Simulation summary

Q: What does r2SCAN+rVV10 give for a surface Ir atom (bonded to 9 Ir, and to N of the adsorbate; 1.0 Å below the adsorbate-free surface's top heavy atom; one of 2 alike) beside intact adsorbed Hf(NMe2)4 on Ir(111), with a quarter layer of O in fcc hollows (2×2) (coverage 0.98 per nm²)?
A: The shortest bond length Ir-Ir is 2.68 Å, the longest bond length Ir-Ir is 2.85 Å and the bond length Ir-N (to the adsorbate) is 2.18 Å.